{"formula": "the reaction TiCpCl3(g) + 7 SiH3Cl(g) → TiSi2(s) + 5 SiCl2(g) + 5/2 C2H2(g) + 21/2 H2(g)", "xc": "CCSD(T) with measured sublimation enthalpies and rev-vdW-DF2's formation energy of the solid", "ΔrH(298 K) [eV]": 12.00}
{"formula": "the reaction MoI4(g) + 4 SiH3Cl(g) → MoSi2(s) + 2 SiCl2(g) + 6 H2(g) + 2 I2(g)", "xc": "CCSD(T) with measured sublimation enthalpies and rev-vdW-DF2's formation energy of the solid", "ΔrH(298 K) [eV]": 1.42}
{"formula": "reaction Mo(PhEt)2(g) → Mo(s) + PhEt(g) + cyclo[C(CHCH2)CHCHCHCHCH](g) + H2(g)", "case": "PhEt: ethylbenzene", "xc": "ωB97M(2) with measured sublimation enthalpies", "remark": "the same calculation in ωB97M-V missed its lab check", "ΔrH(298 K) [eV]": 0.24}